Calculated properties

bare RuAl(110), C atom (in C11H22HfN3; bonded to H and 2 C) of reacted HfCp(NMe2)3 (split into C11H22HfN3 (on Al and Ru) and H (on Ru)), coverage 1.00 per nm²; r2SCAN ΔSCF on r2SCAN+rVV10 geometries (remark: not checked against measurements; other products may be lower); core-level C 1s binding-energy shift (relative to C bonded to H, 2 C and Hf in gaseous HfCp(NMe2)3, after adding the adsorbate-free surface's work function): -1.38 eV; initial-state part of the C 1s shift (relative to C bonded to H, 2 C and Hf in gaseous HfCp(NMe2)3, after adding the adsorbate-free surface's work function): 1.32 eV; final-state (screening) part of the C 1s shift (relative to C bonded to H, 2 C and Hf in gaseous HfCp(NMe2)3, after adding the adsorbate-free surface's work function): -2.70 eV
clean (111) surface of iridium, C atom (bonded to H and 2 C, and to Ir of the surface; one of 2 alike) of intact adsorbed MgCp2, coverage = 0.98/nm2; r2SCAN ΔSCF on r2SCAN+rVV10 geometries (remark: not checked against measurements; partly dissociated, with a bond stretched by over 18%); core-level C 1s binding-energy shift (relative to C bonded to H, 2 C and Mg in gaseous MgCp2, after adding the adsorbate-free surface's work function): -0.47 eV; initial-state part of the C 1s shift (relative to C bonded to H, 2 C and Mg in gaseous MgCp2, after adding the adsorbate-free surface's work function): 2.04 eV; final-state (screening) part of the C 1s shift (relative to C bonded to H, 2 C and Mg in gaseous MgCp2, after adding the adsorbate-free surface's work function): -2.51 eV
hydroxylated α-cristobalite SiO2(101) (single silanols, 4.9 OH/nm²), C atom (in a molecule with no bond to the surface; bonded to 3 H and N; one of 8 alike) of intact adsorbed Sn(NMe2)4, coverage = 0.61/nm2; r2SCAN ΔSCF on r2SCAN+rVV10 geometries (remark: not checked against measurements); core-level C 1s binding-energy shift (relative to C bonded to 3 H and N in gaseous Sn(NMe2)4): 0.72 eV; initial-state part of the C 1s shift (relative to C bonded to 3 H and N in gaseous Sn(NMe2)4): 1.36 eV; final-state (screening) part of the C 1s shift (relative to C bonded to 3 H and N in gaseous Sn(NMe2)4): -0.64 eV
a-Al2O3 functionalized with OH at 7.2 groups/nm², C atom (in C12H33HfN4; bonded to 2 H, N and C; C-N 1.46 Å, C-C 1.53 Å; one of 3 alike) of reacted Hf(NEtMe)4 (turned into C12H33HfN4 (with H from the slab, on O)), coverage = 0.45/nm2; r2SCAN ΔSCF on r2SCAN+rVV10 geometries (remark: not checked against measurements; one small patch, and a learned potential made the glass; the surface is metastable, as it has a lower form; other products may be lower); core-level C 1s binding-energy shift (relative to C bonded to 2 H, N and C in gaseous Hf(NEtMe)4): -0.05 eV; initial-state part of the C 1s shift (relative to C bonded to 2 H, N and C in gaseous Hf(NEtMe)4): 0.52 eV; final-state (screening) part of the C 1s shift (relative to C bonded to 2 H, N and C in gaseous Hf(NEtMe)4): -0.57 eV